Calculated properties

BaFeSi4O10 (P21212)
functional: r²SCAN+U and HSE06
elastic stiffness C11: 106 GPa
elastic stiffness C12: 22.6 GPa
elastic stiffness C13: 26.3 GPa
elastic stiffness C22: 160 GPa
elastic stiffness C23: 42.5 GPa
elastic stiffness C33: 81.7 GPa